DFT results

At the PBE level, C substituting for N (next to 2 Hf and 4 Ti) in HfTi4N5 (C2/m) (1 in 15) shows a cell parameter a of 10.13 Å, a cell parameter along the b axis of 3.063 Å, a unit-cell edge length c of 7.492 Å, an average nearest-neighbor distance at the 6-coordinate dopant site of 2.165 Å and a change in average atomic volume of 0.384 %.